At the r2SCAN on HSE06 geometries level, the Y–Al complex (Y$_{\mathrm{La}}$–Al$_{\mathrm{La}}$) in A-type La$_2$O$_3$ (charge -1, spin 1/2, about Cs symmetry, nucleus: La with 7 O at 2.34 to 2.74 Å, 6.64 Å from the atom with the most spin, mean of 2 alike) (remark: the isotropic part lacks core polarization) shows an isotropic ¹³⁹La hyperfine coupling a of 13.8 MHz and an axial ¹³⁹La hyperfine coupling b (A∥ = a + 2b) of -0.26 MHz.